Computed values

GGA-PBE gives Re2Gd3B10 in P2/m a bulk modulus of 204 GPa. r²SCAN predicts that Mg4BaSi3 in P4/mmm has a bulk modulus of 55 GPa. r²SCAN gives Pa4GdN5 in P4/nmm a bulk modulus of 216 GPa. r²SCAN predicts that LiTc in P-6m2 has a bulk modulus of 125 GPa. r²SCAN predicts that CoNi3O4 in R-3m has a bulk modulus of 213 GPa. r²SCAN predicts that GaZnGd in P6_3/mmc has a bulk modulus of 77 GPa. r²SCAN predicts that FeSi-type RhSi has a bulk modulus of 246 GPa. r²SCAN+rVV10 gives HgBr2 in Pa-3 a bulk modulus of 14 GPa. r²SCAN predicts that zircon-type TiSiO4 has a bulk modulus of 248 GPa. r²SCAN predicts that Ga3Na2H11 in Pm has a bulk modulus of 9 GPa. r²SCAN predicts that CaYAu2Si2 in P-6m2 has a bulk modulus of 65 GPa. r²SCAN predicts that Ca2SrGe2O7 in I4/mmm has a bulk modulus of 168 GPa.